Ti6In2O in C2/m | r²SCAN (remark: metallic, and in good metals electrons carry most of the heat) | Pugh's ratio B/G: 2.03 | longitudinal wave speed cL: 5.69 km/s | transverse acoustic velocity: 3.10 km/s | mean acoustic wave velocity: 3.46 km/s | Debye temperature TD: 406 K | minimum lattice thermal conductivity: 1.0 W m-1 K-1
YCu₂F₆ in #12 | r2SCAN+U | number of electrons in occupied 4d states per Y atom: 0.9 | occupied Y 4d band center relative to the Fermi level: -6.76 eV | number of electrons in occupied 3d states per Cu atom: 9.5 | occupied Cu 3d band center relative to the Fermi level: -3.00 eV | number of electrons in occupied 2p states per F atom: 5.7 | occupied F 2p band center relative to the Fermi level: -6.02 eV
RbGa(SeO3)(SeO4) in R-3m | r2SCAN shifted to the HSE06 gap | absorption threshold for vertical transitions at α = 1 μm⁻¹: 5.21 eV | computed energy difference ΔE (absorption onset minus band gap): 0.76 eV | absorption threshold for vertical transitions at α = 10 μm⁻¹: 6.34 eV | α_direct at λ = 589 nm: 0.00 per μm | photovoltaic efficiency limit of a 0.5 μm film from direct optical transitions: 0.0 %
Sc₄CoGe₈ in #25 | r²SCAN | (ρλ)_max (worst transport axis): 44.7 ×10⁻¹⁶ Ω m²
Ba₄GaSi₃ in #25 | r²SCAN | average net Bader charge per Ba atom: 1.12 e | average net Bader charge per Ga atom: -0.89 e | average net Bader charge per Si atom: -1.20 e
CuTa₄Se₈ in #194 | r²SCAN | (ρλ)_max (worst transport axis): 181 ×10⁻¹⁶ Ω m²
CaAu₃Al₇ in #167 | r²SCAN | distance between the nearest gold and aluminum atoms: 2.59 Å | distance between the nearest calcium and gold atoms: 3.24 Å
CdPdO₃ in #148 | HSE06 | computed direct gap Eg^dir: 2.64 eV | computed band gap with SOC: 2.47 eV